A Hg dopant on an Al site in ordered In<sub>0.5</sub>GaAl<sub>0.5</sub>O<sub>3</sub> (R3, No. 146) (1 in 4) was studied in GGA-PBE, where its calculated max. energy gap near E<sub>F</sub> equals 1.474 eV and its calculated gap between the highest occupied and lowest unoccupied levels equals 0.000 eV.
Within B3LYP, the neutral B vacancy in AlBP<sub>2</sub> (P-4m2, No. 115) (32-atom cell) (remark: doubtful: the run may have ended in a false, metastable or unconverged electronic or spin state) is found to have a calculated max. energy gap near E<sub>F</sub> of 1.369 eV, a calculated gap between the highest occupied and lowest unoccupied levels of 0.000 eV, a net spin magnetic moment per cell of 0.000 Bohr magnetons and a maximum spin magnetic moment on a single atom of 0.000 Bohr magnetons.
A Ga dopant on a Si site in ordered CdGe<sub>0.5</sub>Si<sub>0.5</sub>O<sub>3</sub> (R3, No. 146) (1 in 4) was studied in DFT-LDA, where its calculated max. energy gap near E<sub>F</sub> equals 1.910 eV and its calculated gap between the highest occupied and lowest unoccupied levels equals 0.000 eV.
Cl substituting for C in 2H-SiC (P63mc) (1 in 18) was studied in r²SCAN, where its calculated max. energy gap near E<sub>F</sub> equals 1.974 eV and its calculated gap between the highest occupied and lowest unoccupied levels equals 0.000 eV. Experimentally, undoped SiC (2H, P63mc) has a band gap of 3.2 eV.
ordered In<sub>0.5</sub>Al<sub>0.5</sub>P<sub>0.5</sub>As<sub>0.5</sub> (R3m, No. 160) was studied in GGA-PBEsol, where its calculated max. energy gap near E<sub>F</sub> equals 1.147 eV and its calculated gap between the highest occupied and lowest unoccupied levels equals 1.147 eV.
Ga<sub>2</sub>Al<sub>2</sub>SiO<sub>8</sub> (C2/m, No. 12) was studied in PBE0@PBE, where its calculated max. energy gap near E<sub>F</sub> equals 6.227 eV and its calculated gap between the highest occupied and lowest unoccupied levels equals 6.227 eV.
Within WC, a P dopant on a Se site in LuTlSe<sub>2</sub> (R-3m, No. 166) (25% P) is found to have a calculated max. energy gap near E<sub>F</sub> of 0.221 eV and a calculated gap between the highest occupied and lowest unoccupied levels of 0.000 eV.
Within r²SCAN0, CdZn<sub>2</sub>O<sub>3</sub> (P6<sub>3</sub>mc, No. 186) is found to have a calculated max. energy gap near E<sub>F</sub> of 2.620 eV and a calculated gap between the highest occupied and lowest unoccupied levels of 2.620 eV.